Simulation summary

compound, symmetry, case, theory, ΔE vs. the undeformed cell [meV per atom], direction-averaged in-plane stress σ_ip (positive for tension) [GPa]
CN, Pnnm, "-4.5% biaxial strain in the (010) plane, other dimensions held", mBEEF, 99.03, -61.05
intermetallic AgSn2, Fm-3m, +0.8% biaxial strain in the (111) plane, MS-B86bl, 1.436, 0.124
CsRbSn2O3, R-3m, "-2.4% biaxial strain in the (10-10) plane, other dimensions held", r2SCAN meta-GGA, 6.015, -1.695
gallium aluminum nitride (GaAl2N3), Immm, "+1.5% biaxial strain in the (010) plane, other dimensions held", DFT (PBEsol), 6.277, 7.946